Simulation summary

Task: estimate the MACE-MPA-0 (machine-learned potential) result for La6As2SbBiP2 in C2/m.
Answer: E_form -1.4 eV atom⁻¹

Task: estimate the r²SCAN result for Tl2SCl4IBr in I4mm (at the lattice parameters of Cs2SCl4IBr).
Answer: lowest optical phonon frequency at Γ (imaginary shown as negative) -25.28 cm⁻¹

Task: estimate the HISS+SOC result for Na2GeN2 in I4/mmm.
Answer: calculated minimum direct energy gap 2.167 eV

Q: What does PBEsol give for Zn4OTe3 in P-43m?
A: The cell volume per atom is 23 A^3/atom.

Q: What does PET-OMat-S (machine-learned potential) give for Cs3LaY2S6 in Cm?
A: The incompressibility is 38 GPa.

Task: estimate the SOGGA result for LiAuC2 in P-6m2.
Answer: lowest optical phonon frequency at Γ (imaginary shown as negative) 130.4 cm⁻¹

Q: What does HSEsol give for the cesium potassium zirconium fluoride CsKZrF6 in P312?
A: The calculated minimum direct energy gap is 8.906 eV.

Q: What does PBEsol give for Ga3BAs4 in P-4m2 (remark: without LO-TO splitting)?
A: The top zone-centre optical mode is 572 cm⁻¹.